Crystal; Case; Theory; Remark; Result
V_O–H complex near the a-SiO₂/a-InGaZnO₄ interface, model 2; 0.4 Å into the a-SiO₂ from interface 1; HISS; "one site in one model; the passivant doesn't stay bonded at the defect; includes a wider rearrangement of the stack; an unsure charge correction; its depth differs with its charge; the same calculation in HSE06 missed its lab check"; +3/+1 trap level above the valence band edge of amorphous InGaZnO₄ 2.48 eV
an O vacancy with 2 N in place of 2 O beside it near the interface of amorphous Al2O3 on amorphous InGaZnO4; 0.7 Å into the amorphous InGaZnO4 from interface 2; TASK; "one site in one model; a metastable level in HSE06; the defect moves or rebonds away from this site; includes a wider rearrangement of the stack; the same calculation in HSE06 missed its lab check"; +1/0 trap level above the valence band edge of amorphous InGaZnO₄ 1.31 eV